Computed values

HSE06 on r2SCAN geometries predicts that an H atom (neighbours In at 1.78 Å (which has 5 O), Ga at 2.16 Å (4 O); nearest O at 2.35 and 2.54 Å) at interstitial H (charge -1; as H on metal; nearest metals In at 1.8 Å, Ga at 2.2 Å, Zn at 2.3 Å, In at 3.1 Å and In at 3.3 Å) in amorphous In-Ga-Zn-O (In:Ga:Zn = 3:1:2) (remark: such values missed their lab check, which had only other elements; a learned potential made the glass; usually not the lowest form at this charge) has a ²H quadrupole coupling constant C_Q of 0.062 MHz and a quadrupolar asymmetry parameter η_Q of 0.12.
r2SCAN on r2SCAN+rVV10 geometries predicts that the adsorbed product of the step O-H* + Hf(NMe2)4 → O-Hf(NMe2)3* + HNMe2 on OH- and NH-covered beta-phase Si3N4(0001) (6.0 and 6.0 per nm², respectively) (surface coverage 0.67 nm⁻²) (remark: the surface is metastable, as it has a lower form; the product may have lower forms) has a ΔE_vac relative to the adsorbate-free surface of -0.65 eV.
r2SCAN+rVV10 gives the etch step (*Si)2(*SiCl)SiCl + HCl(g) → (*Si)2SiCl2 + *SiHCl (HCl breaking the Si-Si dimer bond; doped with P; P in place of a subsurface Si, two bonds from the site) on Cl-terminated Si(100)-(2×1) (one Cl per dimer atom) (simulation cell of 1.18 nm²) (remark: not checked against measurements; a state is metallic, and so sensitive to the k-mesh) a reactant adsorption energy (negative if bound) of -0.15 eV.
harmonic transition-state theory on optB88-vdW//rev-vdW-DF2 gives the dissociation step *CH2C → *CH2 + *C on the (111) facet of Ir (remark: the same calculation in rev-vdW-DF2 missed its lab check on barriers; further bonds break past the saddle) a log10(k_f/s⁻¹) at 200 °C of -6.5, a log10(k_f/s⁻¹) at 300 °C of -3.0, a log10(k_f/s⁻¹) at 400 °C of -0.6 and a log10(k_rev/s⁻¹) at 300 °C, per site at unit coverages of 2.4.
rev-vdW-DF2 gives the reaction N(CH3)2* + N2H4* → HN(CH3)2* + NH2NH* on Mo(110) (remark: this method missed its lab check) a barrier height from the separately adsorbed reactants of 0.58 eV.
r2SCAN meta-GGA gives a Zn atom (bonded to 4 O; 3.95 Å from the defect) at an O vacancy holding two H (charge 0; as two H on metals; the missing O was bonded to 2 Ga and 1 Zn; nearest metals Ga at 1.8 Å, Zn at 2.0 Å, Zn at 2.5 Å, Zn at 2.6 Å and Zn at 3.5 Å) in a-Ga-Zn-O (cation ratio Ga:Zn = 1:2) (remark: not checked against measurements; a learned potential made the glass; includes a lasting rearrangement of the glass; with the core hole its sign may differ) a Zn 1s binding energy shift in the initial-state approximation, relative to the Zn mean in the pristine film of -0.05 eV and a ΔE_B(Zn 1s, initial state) with respect to the same site in the defect-free cell of -0.02 eV.
r2SCAN+rVV10//rev-vdW-DF2 predicts that Al(EtCp) adsorbed on Al/Ni-terminated NiAl(110) (remark: the same calculation in rev-vdW-DF2 missed its lab check on binding energies) has a ΔG of adsorption at 200 °C and a pressure of 10 Pa, harmonic adsorbate model of -1.67 eV, a ΔG of adsorption at 300 °C and a pressure of 10 Pa, harmonic adsorbate model of -1.40 eV and a ΔG of adsorption at 400 °C and a pressure of 10 Pa, harmonic adsorbate model of -1.12 eV.
r2SCAN meta-GGA gives an isolated 1.14 nm thick (110) slab of tungsten silicide (I4/mmm) (5 ML, T = 300 K, I ∥ [1-10]) (remark: not checked against measurements) a Sharvin conductance per unit width with E_F shifted by -0.2 eV of 7.58 G₀/nm, a Sharvin conductance per unit width with E_F shifted by -0.1 eV of 6.54 G₀/nm, a Sharvin conductance per unit width with E_F shifted by +0.1 eV of 6.40 G₀/nm and a Sharvin conductance per unit width with E_F shifted by +0.2 eV of 7.03 G₀/nm.
DD-PBE0 on HSE06 geometries predicts that interstitial H next to interstitial O in bixbyite In2O3 (Ia-3) (charge 0, spin 1/2, about C1 symmetry, nucleus: O with 4 In at 2.16 to 2.22 Å, 2.52 Å from the atom with the most spin) (remark: this charge is never the stable one) has an a_iso(¹⁷O) of -22.6 MHz, an anisotropic ¹⁷O hyperfine coupling constant b (A∥ = a + 2b) of -16.7 MHz, an eQV_zz/h at the ¹⁷O nucleus of -1.11 MHz and a net spin within the atom's Voronoi cell of 0.094 electrons.
HSE06 on r2SCAN geometries predicts that Sb vacancy at the intrinsic (111) stacking fault of gallium(III) antimonide (F-43m) (in the q = +1 charge state) (remark: not checked against measurements) has a dopant segregation energy at the site closest to the fault plane, taken from the side of the polar fault with the lower dopant energy, negative values meaning segregation is favored of -0.052 eV.
HSE06 on r2SCAN geometries predicts that a Ga atom (bonded to 4 O; 3.91 Å from the defect) at interstitial H (charge -1; as H on metal; nearest metals Zn at 1.6 Å, Zn at 1.8 Å, Zn at 3.3 Å, Ga at 3.4 Å and Ga at 3.7 Å) in amorphous InGaZnO4 of low density (5.24 g/cm³) (remark: such values missed their lab check; a learned potential made the glass; usually not the lowest form at this charge) has a NQCC C_Q for Ga-71 of 21.2 MHz.
DFT (PBEsol) gives wurtzite GaN with B on 16.7% of the cation sites ((0001) film at -3% biaxial strain, one quasi-random Ga40B8N48 cell, single domain) (remark: not checked against measurements) a piezoelectric tensor element e33 of -0.22 C/m2, a piezoelectric tensor element e31 of -0.73 C/m2, a piezoelectric tensor element e15 of -0.43 C/m2 and an effective piezoelectric stress coefficient e31,f of a clamped film of -0.67 C/m2.
RPBE//r2SCAN+rVV10 gives the removal of one surface atom as SiCl(g) on Si0.5Ge0.5(100), with OH on each dimer's Si and H on its Ge, on alternate sides of the row, after replacing 1.6 OH per nm² by Cl (surface area of 1.23 nm² per cell) (remark: not checked against measurements; an upper bound; one random arrangement of the alloy) a minimum removal energy over the sites sampled, any ligands coming from the surface of 4.95 eV.
optB88-vdW//r2SCAN+rVV10 predicts that a full inhibitor layer of hexafluoroacetylacetone (enol) (bound by Hhfac + OH* → C5HO2F6* + H2O) on amorphous HfO2 with 6.7 OH per nm² (1.19 nm² cell, 2.5 molecules per nm²) (remark: r2SCAN+rVV10 missed its lab check on layers' densities and losses; one patch of a glass that a learned potential made) has an average reaction energy per molecule of -0.93 eV and an adsorption reaction energy of the weakest-bound molecule in the layer (negative = exothermic) of -0.93 eV.
PBE0-D3(BJ) on r2SCAN+rVV10 geometries gives the reaction P-O + H2 → P-H + H-O of one molecule with one P-O bond in PSG with a cation fraction P/(P + Si) of 1/9 (model Si32P4O74) (at one 1.58 Å bond selected for low product energy, attacked P coordinated by 4 O, leaving O by 1 P and 1 Si, P–O–Si angle 147°) (remark: the glass is a bond-switching model; the highest of 2 saddles; the H passes by way of another atom; a higher saddle may lie on the way) a calculated gamma-point energy gap of the simulation cell at the TS geometry of 6.50 eV.
HSE06-D3(BJ)//r2SCAN+rVV10 predicts that the reaction O-H* + AlMe3 → O-AlMe2* + CH4 (first ligand exchange) on amorphous SiO2 surface with 4.1 OH groups per square nanometer (in-plane supercell area of 1.45 nm²) (remark: one patch of a glass that a learned potential made) has a vacuum-aligned lowest empty level of the slab after reaction and purge of any gaseous product of -1.72 eV.
r2SCAN+rVV10 on rescaled PBEsol geometries predicts that the moly disilicide(310) surface (C11b structure, unreconstructed, vicinal to (110)) (remark: not checked against measurements) has a surface energy γ of 2.89 J/m².
r2SCAN-D4//ωB97X-D3(BJ) predicts that the gas-phase dissociative ionization e⁻ + Hf(NMe2)3(OEt) → Hf(NMe2)3 + OEt⁺ (rearranged) + 2 e⁻ (remark: not checked against measurements) has a thermochemical threshold at 0 K of 11.46 eV.
rev-vdW-DF2 predicts that a bilayer of α-In2Se3 (fourfold side down) in AbBcA CaAbC stacking (sites lettered from the bottom, anions in capitals) (remark: not checked against measurements; rough, as the gap is nearly or fully closed; a layer's own planes slip at some shifts, so it may keep its form only by symmetry) has an electrostatic potential difference (vacuum above minus vacuum below) of -1887.8 mV, a frequency of the shearing vibration between rigid layers of 11.1 1/cm and an out-of-plane rigid-layer mode frequency of 21.8 1/cm.
r2SCAN meta-GGA predicts that wurtzite AlN:B with 16.7% cation substitution and B columns running along the c axis (Al40B8N48 supercell, zero stress) has a clamped static relative permittivity perpendicular to the c axis of 8.47 and a clamped static relative permittivity along the c axis of 9.75.
DD-RSH-CAM predicts that Ni(i) in zincblende boron monophosphide (F-43m) has a r_min(Ni–B), charge state q = +1 of 2.05 Å and a r_min(Ni–B), charge state q = 0 of 2.01 Å.
ωB97M-V//PBE0-D3(BJ) gives the gas-phase reaction Rh(hfac)(cod) → Rh(cod) + hfac (cod: 1,5-cyclooctadiene, hfac: hexafluoroacetylacetonato) (remark: not checked against measurements) a bond strength as the dissociation enthalpy at T = 298 K of 457.0 kJ mol⁻¹, a Gibbs free energy change of the reaction at 298 K and 1 bar of 388 kJ mol⁻¹, a Gibbs free energy change of the reaction at 500 K and 1 bar of 338 kJ mol⁻¹ and a Gibbs free energy change of the reaction at 700 K and 1 bar of 289 kJ mol⁻¹.
rev-vdW-DF2 gives CH2CO(a) → CH2(a) + CO(a) on the cobalt (0001) surface a C–C distance at the transition state (breaking bond) of 1.73 Å, a ν‡ (magnitude of the imaginary frequency, fixed slab) of 339 1/cm and a net Bader charge of the adsorbate at the transition state of -0.54 e.
ωB97M-V//ωB97X-D3(BJ) predicts that the gas-phase dissociation Zr(CH2SiMe3)Cl3⁺ (rearranged) → ZrCl3⁺ + CH2SiMe3 (remark: not checked against measurements) has an energy of dissociation at 0 K of 2.14 eV.
PBEsol ΔSCF on r2SCAN geometries gives an O atom (bonded to 3 Al at 1.89 to 2.05 Å and 1 Ti at 2.21 Å; 2.3 Å from the defect's centre; 2.1 Å into the amorphous Al2O3 from the electrode's outer plane) at an O vacancy (3.9 Å into the amorphous Al2O3 from the electrode's outer plane) in a stack of TiN(001)/a-Al2O3/TiN(001) (+5.2 O/nm²) (remark: atoms' shifts narrowly missed their lab check; one small model of the interface; the stack has a lower, rebuilt form) a defect-induced shift in the O 1s binding energy of the same atom of 0.52 eV, an initial-state component of the O 1s CLS vs. the same atom in the defect-free cell of 0.20 eV and a screening part of the defect-induced O 1s core-level shift (same atom, with vs. without the defect) of 0.32 eV.
rev-vdW-DF2 predicts that an adlayer of NH2 on W(110) (1.14 nm² cell) has a work function at an adsorbate density of 0.9 nm⁻² of 4.66 eV, an average Bader charge per adsorbate at a coverage of 0.9 nm⁻² of -0.51 e, a work function at an adsorbate density of 3.5 nm⁻² of 3.84 eV, an average Bader charge per adsorbate at a coverage of 3.5 nm⁻² of -0.54 e, a work function at an adsorbate density of 5.3 nm⁻² of 3.33 eV and an average Bader charge per adsorbate at a coverage of 5.3 nm⁻² of -0.55 e.
r2SCAN meta-GGA predicts that a Zn atom (bonded to 5 O; 3.93 Å from the defect) at an O vacancy (charge 0; the missing O was bonded to 2 In and 2 Zn; nearest metals In at 1.6 Å, Zn at 1.8 Å, Zn at 2.1 Å, In at 2.3 Å and Ga at 3.7 Å) in amorphous In-Ga-Zn-O (In:Ga:Zn = 5:1:6) (remark: not checked against measurements; a learned potential made the glass; with the core hole its sign may differ) has a Zn 1s binding energy shift in the initial-state approximation, relative to the Zn mean in the pristine film of 0.15 eV and a ΔE_B(Zn 1s, initial state) with respect to the same site in the defect-free cell of 0.16 eV.
ωB97M-V//ωB97X-D3(BJ) gives electron ionization of gaseous NbF4(NCO) with neutral loss of NbF4 to leave NCO⁺ and 2 free electrons (remark: not checked against measurements) a thermochemical threshold at 0 K of 15.40 eV.
r2SCAN meta-GGA predicts that layered hexagonal (held flat) AlN with Sc on 50% of the cation sites (clamped to the wurtzite phase's (0001) plane at 0% biaxial strain, one quasi-random Al24Sc24N48 cell) (remark: not checked against measurements) has a relative energy with respect to the wurtzite film of 100.6 meV per formula unit.
r2SCAN+rVV10 gives polar orthorhombic HfO2 whose cation sites are 12.5% Y and 6.25% Ce, with 3.12% of the O sites vacant to compensate (zero stress, single Hf26Y4Ce2O62 SQS, lowest-energy unconstrained switching path found, 32 f.u. reversed) (remark: not checked against measurements; the polar phase is strongly distorted) an activation barrier for ferroelectric switching of 72.1 meV per formula unit.
HSE06 hybrid DFT predicts that near-interface oxygen vacancy in a-Al2O3/a-InGaZn4O7 (d_int = 5.2 Å (in a-Al2O3, from interface #1)) (remark: one site in one model; shallow levels aren't counted; a nearby site is lower; a lower state of another sort isn't counted; includes a wider rearrangement of the stack; a lower structure may be missing) has a Fermi-level-independent charge state in the band gap of amorphous InGaZn4O7 of 2 e.
r2SCAN meta-GGA gives lithium metaniobate (R3c) (LiNbO3-type phase, biaxial tension in (0001), ε_xx = ε_yy, σ_zz = 0, z normal to the plane) a lowest Christoffel eigenvalue ρv² over all propagation directions (4% biaxial strain) of 22.6 GPa.